formula  space group  system  theory  remark  result
amorphous In-Ga-Zn oxide (In:Ga:Zn = 1:4:1)  -  Ga atom (bonded to 4 O; 2.92 Å from the defect) at an O vacancy (charge +2; the missing O was bonded to 1 In and 2 Ga; nearest metals Ga at 2.4 Å, In at 2.5 Å, Ga at 2.9 Å, Ga at 2.9 Å and Ga at 3.3 Å)  LAK on r²SCAN geometries  such values missed their lab check; a learned potential made the glass  quadrupole coupling C_Q of ⁷¹Ga 54.7 MHz
ligand exchange in water (C<sub>2</sub>H<sub>7</sub>NO + [Co(H<sub>2</sub>O)<sub>6</sub>]³⁺ ⇌ [Co(C<sub>2</sub>H<sub>7</sub>NO)(H<sub>2</sub>O)<sub>4</sub>]³⁺ + 2 H<sub>2</sub>O)  -  ligand, in any protonation state: ethanolamine  ωB97M-V/SMD//B3LYP-D4 with no outer waters  this method missed its lab check; the method's mean absolute error on like measurements is 8.1 log units  log10 of the binding constant at 25 °C 16.2; standard Gibbs energy of reaction at 25 °C -92.2 kJ/mol
Sr-doped polar orthorhombic HfO<sub>2</sub> (Pca2₁) with Sr on 3.12% of cation sites and charge-compensating vacancies on 1.56% of O sites  -  ε<sub>xx</sub> = ε<sub>yy</sub> = -3% referred to the polar phase's (001) plane, this phase's own lowest-energy orientation, one SQS realization, Hf<sub>31</sub>SrO<sub>63</sub>  r2SCAN  not checked against measurements  energy relative to the polar Pca21 film -61.3 meV per formula unit
gaseous Ru(dmbd)(CO)⁻  -  doublet, anion of: carbonyl(2,3-dimethylbutadiene)ruthenium  ωB97X-D3(BJ)  -  Hirshfeld charge on the Ru atom 0.10 e; Hirshfeld charge on the 2,3-dimethylbutadiene ligand -0.69 e; Hirshfeld charge on the carbonyl ligand -0.42 e; Hirshfeld spin population on the Ru atom 0.77; Hirshfeld spin population on the 2,3-dimethylbutadiene ligand 0.10; Hirshfeld spin population on the carbonyl ligand 0.13
O-deficient orthorhombic Pca2_1 ZrO<sub>2</sub> with uncompensated vacancies on 4.69% of the O sites  -  σ = 0, Zr<sub>32</sub>O<sub>61</sub> cell, lowest unconstrained +P → −P path found for 32 f.u.  HSE06 on r²SCAN+rVV10 geometries  the saddle is unconfirmed  calculated band gap (at the transition state) 1.90 eV
gas-phase reaction ScCl3(NMe3) → ScCl3 + NMe3  -  -  PBE0-D3(BJ)  not checked against measurements  bond dissociation enthalpy at 298 K 173.9 kJ/mol; reaction entropy at 298 K and 1 bar 165 J/(mol K)
Ba  Im-3m  r2SCAN structure  PBEsol + Boltzmann transport with a constant mean free path  the same calculation in r2SCAN missed its lab check; the structure isn't fully relaxed  ordinary weak-field Hall coefficient at 295 K (negative if electron-like) 9.12 ×10⁻¹⁰ m³/C
the aqueous cleavage of the Si-N bond of Si(NH2)2(OH)-NH2 (a cluster model of silicon nitride) by H3PO4  -  3 further explicit waters, etchant at 1 mol/L, associative path  LC-ωPBE-D3(BJ)/SMD//B3LYP-D4  this method missed its lab check; the change with temperature is unreliable; ωB97M-V's Si-N barriers are far below those from measured etch rates  log10 of the Eyring rate per bond in s⁻¹ (80 °C, 1 mol/L of etchant) 5.8; log10 of the Eyring rate per bond in s⁻¹ (160 °C, 1 mol/L of etchant) 7.3
3C-silicon carbide  -  silicon vacancy (V<sub>Si</sub>), 3C polytype, charge +1, spin 1/2, about C2v symmetry, nucleus: C with 4 Si at 1.88 to 1.89 Å, 2.93 Å from the atom with the most spin, mean of 2 alike  r²SCAN on HSE06 geometries  a lower, rearranged state exists; the state is in doubt; may be spin-contaminated  net spin on the atom (in its Voronoi cell) 0.042 electrons
α-cristobalite SiO<sub>2</sub>(101) at a hydroxyl coverage of 4.9 nm⁻² (one OH per silanol Si)  -  reaction O-AlBr2* + H → O-AlBr* + HBr (ligand's removal by a hydrogen atom; following O-H* + AlBr3 → O-AlBr2* + HBr; the grafted Al is bonded to one O and one OH of the surface), simulation box cross-sectional area: 1.63 nm2  r²SCAN+rVV10  -  calculated gap of the thin slab with its surface states (before the step) 5.88 eV; calculated gap of the thin slab with its surface states (at the transition state) 2.04 eV; calculated gap of the thin slab with its surface states (after the step, with any gaseous product gone) 2.22 eV
gaseous hexafluoroacetylacetone (enol) (Hhfac)  -  O atom (bonded to C; accepting an H bond from O), isolated, in vacuum  r²SCAN ΔSCF on r²SCAN+rVV10 geometries  -  core-level O 1s binding energy (from the vacuum level, calibrated to one measured line) 538.90 eV; core-level O 1s binding-energy shift (relative to O bonded to 2 H in gaseous H2O) -0.99 eV; initial-state part of the O 1s shift (relative to O bonded to 2 H in gaseous H2O) 1.29 eV; final-state (screening) part of the O 1s shift (relative to O bonded to 2 H in gaseous H2O) -2.28 eV
Ru incorporated at one Si lattice site in the surface plane of NiSi(111) with mixed Ni–Si termination  -  axis convention b < a < c, Ru relaxes away from the substitutional site  rev-vdW-DF2  a whole plane shifted sideways, so it may depend on the slab's size; metastable, as a structure with a displaced host atom lies lower  height of Ru above the clean surface's top atoms -0.15 Å; displacement of Ru from the lattice site 0.82 Å; distance from Ru to the nearest Si 2.32 Å; distance from Ru to the nearest Ni 2.46 Å; Bader charge of Ru -0.50 e; largest displacement of a host atom 1.27 Å